Relaxed structures from a DFT study of Zn at the Σ13 (510)[001] symmetric tilt grain boundary in fcc Cu

They can include metastable forms and reference structures, such as a clean host or a free molecule. Learned potentials proposed many of the starting structures, and made any amorphous part.

A slab (204 Cu and 1 Zn atoms), relaxed in r2SCAN with the first 36 atoms held:
205
Lattice="10.727 0 0 0 9.1162 0 0 0 36.42" pbc="T T F"
Cu 0.897 6.409 17.013
Cu 4.473 6.409 17.013
Cu 8.048 6.409 17.013
Cu 2.685 8.138 17.146
Cu 6.261 8.138 17.146
Cu 9.836 8.138 17.146
Cu 0.897 0.931 17.391
Cu 4.473 0.931 17.391
Cu 8.048 0.931 17.391
Cu 2.685 2.721 17.74
Cu 6.261 2.721 17.74
Cu 9.836 2.721 17.74
Cu 2.685 0.624 18.911
Cu 6.261 0.624 18.911
Cu 9.836 0.624 18.911
Cu 0.897 4.307 18.859
Cu 4.473 4.307 18.859
Cu 8.048 4.307 18.859
Cu 2.685 6.146 18.915
Cu 6.261 6.146 18.915
Cu 9.836 6.146 18.915
Cu 0.897 7.982 18.912
Cu 4.473 7.982 18.912
Cu 8.048 7.982 18.912
Cu 2.685 2.747 20.052
Cu 6.261 2.747 20.052
Cu 9.836 2.747 20.052
Cu 0.897 0.942 20.418
Cu 4.473 0.942 20.418
Cu 8.048 0.942 20.418
Cu 2.685 8.139 20.676
Cu 6.261 8.139 20.676
Cu 9.836 8.139 20.676
Cu 0.897 6.412 20.809
Cu 4.473 6.412 20.809
Cu 8.048 6.412 20.809
Cu 0.903 8.668 6.487
Cu 4.479 8.668 6.487
Cu 8.054 8.668 6.486
Cu 2.691 1.254 6.797
Cu 6.267 1.254 6.797
Cu 9.842 1.254 6.797
Cu 0.903 2.987 7.112
Cu 4.479 2.987 7.112
Cu 8.055 2.987 7.112
Cu 2.691 4.728 7.431
Cu 6.267 4.728 7.43
Cu 9.842 4.728 7.43
Cu 0.903 6.478 7.716
Cu 4.478 6.477 7.716
Cu 8.054 6.477 7.715
Cu 2.691 8.205 8.066
Cu 6.266 8.205 8.065
Cu 9.842 8.205 8.065
Cu 0.903 0.899 8.487
Cu 4.479 0.899 8.487
Cu 8.055 0.899 8.486
Cu 2.691 2.662 8.823
Cu 6.267 2.662 8.823
Cu 9.843 2.662 8.823
Cu 0.904 4.414 9.139
Cu 4.48 4.414 9.139
Cu 8.055 4.414 9.139
Cu 2.692 6.15 9.476
Cu 6.267 6.151 9.475
Cu 9.843 6.151 9.475
Cu 0.903 7.897 9.842
Cu 4.48 7.897 9.841
Cu 8.055 7.897 9.841
Cu 2.692 0.539 10.216
Cu 6.268 0.539 10.216
Cu 9.843 0.539 10.216
Cu 0.903 2.304 10.576
Cu 4.479 2.304 10.576
Cu 8.055 2.304 10.576
Cu 2.692 4.048 10.915
Cu 6.268 4.048 10.915
Cu 9.843 4.048 10.915
Cu 0.903 5.785 11.242
Cu 4.48 5.785 11.242
Cu 8.055 5.785 11.241
Cu 2.691 7.536 11.583
Cu 6.267 7.535 11.583
Cu 9.842 7.535 11.583
Cu 0.902 0.185 11.957
Cu 4.478 0.185 11.957
Cu 8.053 0.185 11.957
Cu 2.689 1.948 12.335
Cu 6.266 1.948 12.334
Cu 9.84 1.948 12.334
Cu 0.901 3.703 12.685
Cu 4.477 3.703 12.685
Cu 8.053 3.703 12.686
Cu 2.689 5.444 13.007
Cu 6.265 5.444 13.008
Cu 9.84 5.444 13.008
Cu 0.9 7.179 13.334
Cu 4.477 7.179 13.334
Cu 8.052 7.179 13.334
Cu 2.688 8.923 13.687
Cu 6.264 8.923 13.688
Cu 9.839 8.923 13.688
Cu 0.899 1.592 14.066
Cu 4.476 1.592 14.066
Cu 8.051 1.591 14.066
Cu 2.688 3.386 14.447
Cu 6.263 3.385 14.448
Cu 9.839 3.385 14.448
Cu 0.9 5.127 14.8
Cu 4.475 5.128 14.8
Cu 8.051 5.127 14.802
Cu 2.687 6.803 15.112
Cu 6.262 6.803 15.113
Cu 9.838 6.802 15.113
Cu 0.899 8.531 15.426
Cu 4.474 8.531 15.427
Cu 8.05 8.531 15.427
Cu 2.686 1.221 15.744
Cu 6.261 1.22 15.745
Cu 9.837 1.22 15.746
Cu 0.898 3.086 16.152
Cu 4.473 3.086 16.152
Cu 8.049 3.085 16.151
Cu 2.685 4.819 16.666
Cu 6.26 4.819 16.667
Cu 9.836 4.819 16.666
Cu 2.685 4.825 21.168
Cu 6.261 4.825 21.163
Cu 9.835 4.826 21.163
Cu 0.899 3.093 21.659
Cu 4.473 3.093 21.658
Cu 8.049 3.094 21.655
Cu 2.686 1.239 22.055
Cu 6.261 1.237 22.055
Cu 9.837 1.237 22.054
Cu 0.898 8.541 22.384
Cu 4.474 8.541 22.384
Cu 8.049 8.541 22.382
Cu 2.685 6.809 22.71
Cu 6.261 6.806 22.713
Cu 9.837 6.806 22.713
Cu 0.897 5.13 23.022
Cu 4.474 5.13 23.023
Cu 8.048 5.129 23.023
Cu 2.686 3.392 23.371
Cu 6.262 3.391 23.362
Cu 9.837 3.391 23.362
Cu 0.898 1.603 23.742
Cu 4.474 1.603 23.742
Cu 8.05 1.601 23.74
Cu 2.687 8.94 24.111
Cu 6.263 8.938 24.111
Cu 9.838 8.937 24.112
Cu 0.899 7.184 24.482
Cu 4.476 7.185 24.482
Cu 8.051 7.185 24.477
Cu 2.688 5.445 24.816
Cu 6.263 5.44 24.823
Cu 9.839 5.441 24.822
Cu 0.897 3.706 25.141
Cu 4.478 3.705 25.14
Cu 8.052 3.704 25.136
Cu 2.688 1.964 25.484
Cu 6.265 1.964 25.477
Cu 9.84 1.963 25.477
Cu 0.9 0.205 25.843
Cu 4.478 0.206 25.844
Cu 8.052 0.201 25.845
Cu 6.267 7.545 26.217
Cu 9.839 7.545 26.217
Cu 2.689 7.558 26.209
Cu 0.895 5.786 26.588
Cu 4.482 5.785 26.588
Cu 8.053 5.79 26.578
Cu 2.688 4.051 26.916
Cu 6.269 4.051 26.929
Cu 9.835 4.051 26.928
Cu 0.902 2.322 27.258
Cu 4.476 2.322 27.259
Cu 8.053 2.318 27.254
Cu 2.689 0.578 27.592
Cu 6.266 0.566 27.581
Cu 9.838 0.565 27.581
Cu 0.896 7.925 27.938
Cu 4.482 7.925 27.937
Cu 8.052 7.913 27.937
Cu 2.688 6.166 28.291
Cu 6.267 6.108 28.36
Cu 9.836 6.108 28.36
Cu 0.851 4.353 28.724
Cu 4.522 4.354 28.722
Cu 8.051 4.382 28.697
Cu 2.688 2.634 29.026
Cu 6.283 2.621 28.977
Cu 9.819 2.62 28.977
Cu 0.894 0.903 29.297
Cu 4.483 0.903 29.297
Cu 8.051 0.883 29.293
Cu 2.689 8.298 29.633
Cu 6.255 8.273 29.619
Cu 9.848 8.273 29.619
Cu 8.051 6.578 29.941
Cu 0.91 6.547 29.954
Cu 4.466 6.546 29.954
Zn 2.686 4.785 30.321

A slab (203 Cu and 1 Zn atoms), relaxed in r2SCAN with the first 36 atoms held:
204
Lattice="10.727 0 0 0 9.1162 0 0 0 36.42" pbc="T T F"
Cu 0.897 6.409 17.013
Cu 4.473 6.409 17.013
Cu 8.048 6.409 17.013
Cu 2.685 8.138 17.146
Cu 6.261 8.138 17.146
Cu 9.836 8.138 17.146
Cu 0.897 0.931 17.391
Cu 4.473 0.931 17.391
Cu 8.048 0.931 17.391
Cu 2.685 2.721 17.74
Cu 6.261 2.721 17.74
Cu 9.836 2.721 17.74
Cu 2.685 0.624 18.911
Cu 6.261 0.624 18.911
Cu 9.836 0.624 18.911
Cu 0.897 4.307 18.859
Cu 4.473 4.307 18.859
Cu 8.048 4.307 18.859
Cu 2.685 6.146 18.915
Cu 6.261 6.146 18.915
Cu 9.836 6.146 18.915
Cu 0.897 7.982 18.912
Cu 4.473 7.982 18.912
Cu 8.048 7.982 18.912
Cu 2.685 2.747 20.052
Cu 6.261 2.747 20.052
Cu 9.836 2.747 20.052
Cu 0.897 0.942 20.418
Cu 4.473 0.942 20.418
Cu 8.048 0.942 20.418
Cu 2.685 8.139 20.676
Cu 6.261 8.139 20.676
Cu 9.836 8.139 20.676
Cu 0.897 6.412 20.809
Cu 4.473 6.412 20.809
Cu 8.048 6.412 20.809
Cu 0.903 8.667 6.487
Cu 4.479 8.667 6.487
Cu 8.054 8.667 6.487
Cu 2.691 1.254 6.798
Cu 6.267 1.253 6.798
Cu 9.842 1.253 6.798
Cu 0.903 2.987 7.113
Cu 4.479 2.987 7.112
Cu 8.054 2.987 7.113
Cu 2.691 4.727 7.43
Cu 6.267 4.727 7.43
Cu 9.842 4.727 7.43
Cu 0.903 6.476 7.715
Cu 4.479 6.476 7.715
Cu 8.054 6.476 7.715
Cu 2.69 8.204 8.065
Cu 6.266 8.203 8.065
Cu 9.842 8.204 8.066
Cu 0.903 0.898 8.487
Cu 4.479 0.899 8.487
Cu 8.055 0.899 8.487
Cu 2.691 2.661 8.824
Cu 6.267 2.661 8.824
Cu 9.843 2.661 8.824
Cu 0.904 4.413 9.139
Cu 4.479 4.413 9.139
Cu 8.055 4.413 9.139
Cu 2.692 6.15 9.475
Cu 6.267 6.15 9.475
Cu 9.843 6.15 9.475
Cu 0.904 7.896 9.842
Cu 4.479 7.896 9.841
Cu 8.055 7.896 9.841
Cu 2.692 0.538 10.217
Cu 6.267 0.538 10.216
Cu 9.843 0.538 10.217
Cu 0.903 2.304 10.577
Cu 4.479 2.304 10.576
Cu 8.055 2.304 10.576
Cu 2.692 4.048 10.915
Cu 6.268 4.048 10.915
Cu 9.843 4.048 10.915
Cu 0.904 5.784 11.242
Cu 4.479 5.785 11.242
Cu 8.055 5.785 11.242
Cu 2.691 7.535 11.584
Cu 6.266 7.535 11.583
Cu 9.842 7.535 11.584
Cu 0.902 0.185 11.958
Cu 4.478 0.185 11.957
Cu 8.053 0.185 11.957
Cu 2.69 1.948 12.335
Cu 6.265 1.948 12.334
Cu 9.841 1.948 12.335
Cu 0.901 3.702 12.686
Cu 4.477 3.702 12.686
Cu 8.052 3.702 12.686
Cu 2.689 5.443 13.008
Cu 6.264 5.444 13.008
Cu 9.84 5.443 13.008
Cu 0.901 7.179 13.334
Cu 4.477 7.178 13.334
Cu 8.052 7.179 13.334
Cu 2.688 8.923 13.688
Cu 6.263 8.923 13.688
Cu 9.839 8.923 13.688
Cu 0.9 1.591 14.067
Cu 4.476 1.591 14.066
Cu 8.051 1.591 14.066
Cu 2.688 3.385 14.448
Cu 6.263 3.385 14.448
Cu 9.839 3.385 14.448
Cu 0.899 5.128 14.8
Cu 4.475 5.127 14.801
Cu 8.051 5.127 14.8
Cu 2.687 6.803 15.112
Cu 6.262 6.803 15.113
Cu 9.838 6.803 15.112
Cu 0.898 8.531 15.426
Cu 4.474 8.531 15.427
Cu 8.05 8.531 15.427
Cu 2.686 1.22 15.745
Cu 6.262 1.22 15.746
Cu 9.837 1.22 15.745
Cu 0.898 3.086 16.151
Cu 4.474 3.086 16.152
Cu 8.049 3.086 16.151
Cu 2.685 4.819 16.666
Cu 6.26 4.819 16.666
Cu 9.836 4.819 16.666
Cu 2.685 4.826 21.164
Cu 6.26 4.826 21.162
Cu 9.835 4.826 21.164
Cu 0.898 3.096 21.654
Cu 4.474 3.094 21.656
Cu 8.049 3.093 21.657
Cu 2.686 1.236 22.056
Cu 6.261 1.237 22.054
Cu 9.836 1.236 22.056
Cu 0.897 8.542 22.382
Cu 4.473 8.541 22.383
Cu 8.05 8.541 22.383
Cu 2.685 6.808 22.713
Cu 6.261 6.807 22.716
Cu 9.836 6.807 22.713
Cu 0.897 5.131 23.02
Cu 4.473 5.131 23.02
Cu 8.049 5.131 23.02
Cu 2.686 3.392 23.364
Cu 6.261 3.393 23.363
Cu 9.837 3.392 23.364
Cu 0.898 1.605 23.736
Cu 4.474 1.602 23.739
Cu 8.049 1.602 23.74
Cu 2.687 8.935 24.116
Cu 6.262 8.937 24.111
Cu 9.838 8.935 24.116
Cu 0.899 7.186 24.479
Cu 4.473 7.186 24.482
Cu 8.052 7.185 24.482
Cu 2.686 5.442 24.821
Cu 6.263 5.441 24.82
Cu 9.839 5.442 24.821
Cu 0.9 3.709 25.138
Cu 4.475 3.707 25.137
Cu 8.052 3.707 25.137
Cu 2.689 1.966 25.475
Cu 6.264 1.966 25.473
Cu 9.839 1.965 25.476
Cu 0.9 0.209 25.837
Cu 4.476 0.203 25.843
Cu 8.051 0.203 25.843
Cu 2.687 7.542 26.228
Cu 6.265 7.544 26.218
Cu 9.841 7.542 26.228
Cu 0.901 5.792 26.586
Cu 4.478 5.79 26.582
Cu 8.051 5.79 26.582
Cu 2.69 4.055 26.927
Cu 6.264 4.055 26.926
Cu 9.838 4.055 26.927
Cu 0.901 2.324 27.248
Cu 4.478 2.325 27.249
Cu 8.051 2.325 27.25
Cu 2.69 0.57 27.579
Cu 6.264 0.569 27.576
Cu 9.837 0.57 27.579
Cu 0.9 7.929 27.927
Cu 4.477 7.915 27.934
Cu 8.051 7.916 27.934
Cu 2.692 6.094 28.371
Cu 6.263 6.101 28.36
Cu 9.834 6.094 28.371
Cu 0.9 4.364 28.699
Cu 4.479 4.375 28.7
Cu 8.047 4.375 28.701
Cu 2.692 2.634 28.968
Cu 6.263 2.635 28.967
Cu 9.836 2.634 28.968
Cu 0.9 0.907 29.286
Cu 4.481 0.902 29.285
Cu 8.046 0.903 29.285
Cu 2.696 8.285 29.616
Cu 6.264 8.282 29.613
Cu 9.832 8.286 29.617
Cu 4.482 6.574 29.939
Cu 8.045 6.574 29.939
Zn 0.898 6.558 30.002

A slab (203 Cu and 1 Zn atoms), relaxed in r2SCAN with the first 36 atoms held:
204
Lattice="10.727 0 0 0 9.1162 0 0 0 36.42" pbc="T T F"
Cu 0.897 6.409 17.013
Cu 4.473 6.409 17.013
Cu 8.048 6.409 17.013
Cu 2.685 8.138 17.146
Cu 6.261 8.138 17.146
Cu 9.836 8.138 17.146
Cu 0.897 0.931 17.391
Cu 4.473 0.931 17.391
Cu 8.048 0.931 17.391
Cu 2.685 2.721 17.74
Cu 6.261 2.721 17.74
Cu 9.836 2.721 17.74
Cu 2.685 0.624 18.911
Cu 6.261 0.624 18.911
Cu 9.836 0.624 18.911
Cu 0.897 4.307 18.859
Cu 4.473 4.307 18.859
Cu 8.048 4.307 18.859
Cu 2.685 6.146 18.915
Cu 6.261 6.146 18.915
Cu 9.836 6.146 18.915
Cu 0.897 7.982 18.912
Cu 4.473 7.982 18.912
Cu 8.048 7.982 18.912
Cu 2.685 2.747 20.052
Cu 6.261 2.747 20.052
Cu 9.836 2.747 20.052
Cu 0.897 0.942 20.418
Cu 4.473 0.942 20.418
Cu 8.048 0.942 20.418
Cu 2.685 8.139 20.676
Cu 6.261 8.139 20.676
Cu 9.836 8.139 20.676
Cu 0.897 6.412 20.809
Cu 4.473 6.412 20.809
Cu 8.048 6.412 20.809
Cu 0.898 8.672 6.481
Cu 4.485 8.671 6.481
Cu 8.055 8.661 6.48
Cu 2.692 1.253 6.792
Cu 6.275 1.251 6.792
Cu 9.835 1.251 6.792
Cu 0.893 2.976 7.106
Cu 4.49 2.978 7.106
Cu 8.055 2.987 7.107
Zn 2.691 4.741 7.331
Cu 6.272 4.728 7.424
Cu 9.84 4.727 7.424
Cu 0.894 6.485 7.713
Cu 4.489 6.485 7.711
Cu 8.055 6.476 7.712
Cu 2.691 8.206 8.059
Cu 6.271 8.204 8.063
Cu 9.839 8.205 8.065
Cu 0.9 0.894 8.486
Cu 4.484 0.895 8.485
Cu 8.055 0.896 8.485
Cu 2.692 2.652 8.822
Cu 6.271 2.659 8.822
Cu 9.839 2.658 8.822
Cu 0.899 4.413 9.136
Cu 4.485 4.414 9.136
Cu 8.056 4.412 9.138
Cu 6.271 6.15 9.475
Cu 9.84 6.15 9.476
Cu 2.692 6.154 9.476
Cu 0.902 7.895 9.842
Cu 4.482 7.895 9.841
Cu 8.056 7.895 9.844
Cu 2.692 0.532 10.214
Cu 6.27 0.536 10.216
Cu 9.841 0.536 10.217
Cu 0.902 2.303 10.57
Cu 4.48 2.303 10.569
Cu 8.055 2.301 10.576
Cu 2.692 4.049 10.903
Cu 6.27 4.046 10.915
Cu 9.84 4.046 10.915
Cu 0.902 5.785 11.238
Cu 4.48 5.785 11.238
Cu 8.054 5.784 11.243
Cu 2.69 7.535 11.587
Cu 6.267 7.535 11.586
Cu 9.84 7.534 11.586
Cu 0.902 0.186 11.956
Cu 4.477 0.186 11.956
Cu 8.053 0.185 11.96
Cu 2.689 1.949 12.331
Cu 6.264 1.948 12.333
Cu 9.841 1.948 12.334
Cu 0.902 3.702 12.683
Cu 4.475 3.702 12.681
Cu 8.053 3.701 12.688
Cu 2.688 5.442 13.004
Cu 6.264 5.442 13.008
Cu 9.841 5.442 13.007
Cu 0.9 7.179 13.333
Cu 4.476 7.178 13.332
Cu 8.052 7.178 13.335
Cu 2.688 8.924 13.689
Cu 6.262 8.922 13.688
Cu 9.84 8.923 13.688
Cu 0.901 1.592 14.065
Cu 4.474 1.591 14.066
Cu 8.051 1.592 14.066
Cu 2.688 3.384 14.447
Cu 6.262 3.385 14.448
Cu 9.84 3.384 14.448
Cu 0.9 5.127 14.8
Cu 4.474 5.127 14.8
Cu 8.051 5.127 14.8
Cu 2.687 6.802 15.111
Cu 6.262 6.802 15.112
Cu 9.839 6.802 15.112
Cu 0.898 8.53 15.426
Cu 4.474 8.53 15.426
Cu 8.05 8.531 15.426
Cu 2.686 1.22 15.746
Cu 6.261 1.22 15.745
Cu 9.838 1.22 15.745
Cu 0.898 3.086 16.152
Cu 4.473 3.086 16.151
Cu 8.05 3.086 16.152
Cu 2.684 4.819 16.668
Cu 6.26 4.819 16.667
Cu 9.837 4.819 16.667
Cu 2.685 4.825 21.164
Cu 6.26 4.825 21.164
Cu 9.835 4.825 21.164
Cu 0.897 3.093 21.658
Cu 4.473 3.093 21.658
Cu 8.049 3.093 21.658
Cu 2.685 1.238 22.055
Cu 6.261 1.237 22.055
Cu 9.836 1.238 22.055
Cu 0.898 8.541 22.383
Cu 4.473 8.541 22.383
Cu 8.049 8.541 22.383
Cu 2.685 6.807 22.714
Cu 6.26 6.807 22.714
Cu 9.836 6.807 22.714
Cu 0.897 5.13 23.021
Cu 4.473 5.13 23.021
Cu 8.048 5.13 23.021
Cu 2.686 3.392 23.366
Cu 6.261 3.392 23.365
Cu 9.837 3.392 23.366
Cu 0.898 1.601 23.742
Cu 4.474 1.601 23.742
Cu 8.049 1.601 23.742
Cu 2.687 8.938 24.113
Cu 6.263 8.937 24.113
Cu 9.838 8.938 24.113
Cu 0.899 7.186 24.481
Cu 4.474 7.186 24.481
Cu 8.05 7.186 24.481
Cu 2.688 5.441 24.823
Cu 6.263 5.441 24.822
Cu 9.838 5.441 24.822
Cu 0.9 3.707 25.14
Cu 4.476 3.707 25.141
Cu 8.051 3.707 25.14
Cu 2.688 1.966 25.478
Cu 6.264 1.966 25.478
Cu 9.84 1.966 25.477
Cu 0.9 0.204 25.846
Cu 4.476 0.204 25.848
Cu 8.052 0.203 25.847
Cu 2.689 7.545 26.221
Cu 6.264 7.544 26.221
Cu 9.84 7.544 26.22
Cu 0.9 5.792 26.583
Cu 4.476 5.791 26.585
Cu 8.051 5.791 26.583
Cu 2.688 4.056 26.93
Cu 6.264 4.057 26.93
Cu 9.839 4.057 26.929
Cu 0.9 2.325 27.255
Cu 4.476 2.325 27.256
Cu 8.052 2.325 27.254
Cu 2.688 0.57 27.582
Cu 6.263 0.57 27.582
Cu 9.839 0.57 27.58
Cu 0.9 7.915 27.936
Cu 4.475 7.915 27.937
Cu 8.052 7.915 27.936
Cu 2.686 6.099 28.365
Cu 6.262 6.099 28.366
Cu 9.839 6.099 28.365
Cu 0.899 4.376 28.703
Cu 4.475 4.376 28.703
Cu 8.051 4.376 28.702
Cu 2.688 2.634 28.973
Cu 6.264 2.634 28.973
Cu 9.839 2.634 28.971
Cu 0.899 0.898 29.29
Cu 4.476 0.898 29.291
Cu 8.052 0.898 29.289
Cu 2.687 8.278 29.617
Cu 6.264 8.277 29.616
Cu 9.839 8.278 29.616
Cu 0.899 6.571 29.941
Cu 4.474 6.571 29.941
Cu 8.051 6.57 29.94

A slab (203 Cu and 1 Zn atoms), relaxed in r2SCAN with the first 36 atoms held:
204
Lattice="10.727 0 0 0 9.1162 0 0 0 36.42" pbc="T T F"
Cu 0.897 6.409 17.013
Cu 4.473 6.409 17.013
Cu 8.048 6.409 17.013
Cu 2.685 8.138 17.146
Cu 6.261 8.138 17.146
Cu 9.836 8.138 17.146
Cu 0.897 0.931 17.391
Cu 4.473 0.931 17.391
Cu 8.048 0.931 17.391
Cu 2.685 2.721 17.74
Cu 6.261 2.721 17.74
Cu 9.836 2.721 17.74
Cu 2.685 0.624 18.911
Cu 6.261 0.624 18.911
Cu 9.836 0.624 18.911
Cu 0.897 4.307 18.859
Cu 4.473 4.307 18.859
Cu 8.048 4.307 18.859
Cu 2.685 6.146 18.915
Cu 6.261 6.146 18.915
Cu 9.836 6.146 18.915
Cu 0.897 7.982 18.912
Cu 4.473 7.982 18.912
Cu 8.048 7.982 18.912
Cu 2.685 2.747 20.052
Cu 6.261 2.747 20.052
Cu 9.836 2.747 20.052
Cu 0.897 0.942 20.418
Cu 4.473 0.942 20.418
Cu 8.048 0.942 20.418
Cu 2.685 8.139 20.676
Cu 6.261 8.139 20.676
Cu 9.836 8.139 20.676
Cu 0.897 6.412 20.809
Cu 4.473 6.412 20.809
Cu 8.048 6.412 20.809
Cu 0.904 8.716 6.464
Cu 4.48 8.667 6.48
Cu 8.056 8.667 6.48
Cu 6.268 1.247 6.792
Cu 2.705 1.269 6.791
Cu 9.83 1.27 6.791
Cu 0.905 2.986 7.103
Cu 4.497 2.984 7.109
Cu 8.037 2.985 7.109
Cu 2.714 4.705 7.422
Cu 6.267 4.733 7.427
Cu 9.821 4.705 7.421
Zn 0.903 6.46 7.601
Cu 4.479 6.478 7.711
Cu 8.055 6.477 7.711
Cu 2.688 8.212 8.053
Cu 6.268 8.201 8.061
Cu 9.846 8.212 8.053
Cu 0.904 0.909 8.485
Cu 4.484 0.895 8.486
Cu 8.052 0.895 8.485
Cu 2.699 2.656 8.825
Cu 6.267 2.656 8.826
Cu 9.837 2.657 8.825
Cu 0.905 4.407 9.13
Cu 4.486 4.411 9.141
Cu 8.05 4.411 9.141
Cu 2.695 6.149 9.472
Cu 9.839 6.149 9.471
Cu 6.268 6.152 9.475
Cu 0.904 7.898 9.843
Cu 4.478 7.895 9.839
Cu 8.058 7.895 9.839
Cu 2.691 0.535 10.212
Cu 6.268 0.534 10.217
Cu 9.844 0.534 10.212
Cu 0.903 2.304 10.575
Cu 4.481 2.299 10.578
Cu 8.054 2.299 10.577
Cu 2.692 4.048 10.909
Cu 6.268 4.045 10.916
Cu 9.843 4.048 10.909
Cu 0.903 5.784 11.233
Cu 4.481 5.783 11.243
Cu 8.053 5.785 11.244
Cu 2.691 7.535 11.582
Cu 6.266 7.534 11.584
Cu 9.842 7.534 11.582
Cu 0.902 0.187 11.96
Cu 4.477 0.183 11.958
Cu 8.054 0.183 11.958
Cu 2.688 1.948 12.331
Cu 6.265 1.946 12.336
Cu 9.841 1.947 12.331
Cu 0.901 3.703 12.684
Cu 4.475 3.701 12.684
Cu 8.054 3.702 12.684
Cu 2.688 5.443 13.005
Cu 6.264 5.442 13.011
Cu 9.841 5.443 13.006
Cu 0.901 7.178 13.331
Cu 4.476 7.178 13.334
Cu 8.052 7.177 13.335
Cu 2.687 8.923 13.688
Cu 6.263 8.922 13.688
Cu 9.839 8.922 13.687
Cu 0.899 1.593 14.068
Cu 4.475 1.591 14.066
Cu 8.052 1.591 14.066
Cu 2.687 3.384 14.447
Cu 6.263 3.384 14.447
Cu 9.839 3.384 14.447
Cu 0.899 5.127 14.8
Cu 4.474 5.127 14.801
Cu 8.051 5.126 14.801
Cu 2.686 6.802 15.111
Cu 6.262 6.802 15.113
Cu 9.838 6.802 15.111
Cu 0.898 8.53 15.426
Cu 4.474 8.531 15.427
Cu 8.05 8.53 15.427
Cu 2.686 1.22 15.746
Cu 6.262 1.22 15.744
Cu 9.838 1.219 15.746
Cu 0.898 3.087 16.152
Cu 4.474 3.086 16.151
Cu 8.049 3.086 16.152
Cu 2.684 4.819 16.667
Cu 6.261 4.819 16.667
Cu 9.836 4.819 16.668
Cu 2.685 4.826 21.163
Cu 6.26 4.825 21.164
Cu 9.836 4.825 21.164
Cu 0.898 3.093 21.658
Cu 4.473 3.093 21.658
Cu 8.049 3.093 21.658
Cu 2.686 1.237 22.055
Cu 6.261 1.237 22.055
Cu 9.837 1.237 22.055
Cu 0.898 8.54 22.383
Cu 4.474 8.541 22.383
Cu 8.049 8.541 22.383
Cu 2.685 6.806 22.715
Cu 6.261 6.807 22.714
Cu 9.836 6.807 22.715
Cu 0.897 5.13 23.021
Cu 4.473 5.13 23.022
Cu 8.048 5.13 23.022
Cu 2.686 3.392 23.365
Cu 6.261 3.392 23.366
Cu 9.838 3.392 23.366
Cu 0.899 1.601 23.741
Cu 4.474 1.601 23.742
Cu 8.05 1.601 23.742
Cu 2.688 8.937 24.113
Cu 6.262 8.937 24.113
Cu 9.839 8.938 24.113
Cu 0.9 7.186 24.481
Cu 4.475 7.186 24.481
Cu 8.051 7.186 24.481
Cu 2.688 5.441 24.823
Cu 6.263 5.441 24.823
Cu 9.839 5.441 24.823
Cu 0.901 3.707 25.14
Cu 4.476 3.707 25.14
Cu 8.051 3.706 25.14
Cu 2.689 1.966 25.477
Cu 6.264 1.966 25.478
Cu 9.84 1.966 25.477
Cu 0.901 0.204 25.846
Cu 4.476 0.203 25.847
Cu 8.052 0.204 25.846
Cu 2.689 7.544 26.221
Cu 6.265 7.544 26.221
Cu 9.84 7.545 26.22
Cu 0.9 5.791 26.584
Cu 4.476 5.792 26.584
Cu 8.051 5.791 26.584
Cu 2.688 4.057 26.93
Cu 6.263 4.057 26.93
Cu 9.839 4.057 26.93
Cu 0.9 2.325 27.255
Cu 4.476 2.325 27.255
Cu 8.052 2.325 27.255
Cu 2.688 0.57 27.581
Cu 6.264 0.57 27.582
Cu 9.839 0.57 27.581
Cu 0.9 7.915 27.936
Cu 4.476 7.915 27.937
Cu 8.052 7.915 27.937
Cu 2.686 6.099 28.365
Cu 6.263 6.099 28.366
Cu 9.838 6.1 28.365
Cu 0.899 4.376 28.702
Cu 4.475 4.376 28.702
Cu 8.051 4.376 28.703
Cu 2.688 2.634 28.973
Cu 6.264 2.634 28.972
Cu 9.839 2.634 28.972
Cu 0.9 0.898 29.289
Cu 4.476 0.898 29.29
Cu 8.051 0.898 29.29
Cu 2.688 8.278 29.616
Cu 6.263 8.278 29.617
Cu 9.839 8.278 29.616
Cu 0.899 6.571 29.94
Cu 4.475 6.571 29.94
Cu 8.051 6.571 29.941
